- CsRbInSb2 (space group Pnma), temperature: 300: r²SCAN+rVV10 lattice thermal conductivity in its best direction at 300 K by the Boltzmann equation in r2SCAN 0.24 W/(m K), mean lattice thermal conductivity with one isotope of each element at 300 K by the Boltzmann equation in r2SCAN 0.22 W/(m K), share of the heat-carrying phonons' scattering that is by four-phonon collisions at 300 K by the Boltzmann equation in r2SCAN 18.3 %, free path beyond which half of the heat is carried at 300 K by the Boltzmann equation in r2SCAN 5.8 nm, lattice thermal conductivity along a at 300 K by the Boltzmann equation in r2SCAN 0.23 W/(m K), lattice thermal conductivity along b at 300 K by the Boltzmann equation in r2SCAN 0.24 W/(m K)
- Al2BiSb (space group R3m), temperature: 300, mass of: Bi, mass: 121.8: Boltzmann equation in r²SCAN+rVV10, with Bi's mass set to 121.8 mean lattice thermal conductivity at 300 K by the Boltzmann equation in r2SCAN, with one element's mass changed 36.08 W/(m K), lattice thermal conductivity in its best direction at 300 K by the Boltzmann equation in r2SCAN, with one element's mass changed 36.90 W/(m K), lattice thermal conductivity in its worst direction at 300 K by the Boltzmann equation in r2SCAN, with one element's mass changed 34.43 W/(m K), ratio of the best direction's lattice thermal conductivity to the worst's at 300 K by the Boltzmann equation in r2SCAN, with one element's mass changed 1.07, mean lattice thermal conductivity with one isotope of each element at 300 K by the Boltzmann equation in r2SCAN, with one element's mass changed 36.53 W/(m K), mean width of the phonons, as a share of their frequency, at 300 K by the Boltzmann equation in r2SCAN, with one element's mass changed 0.24 %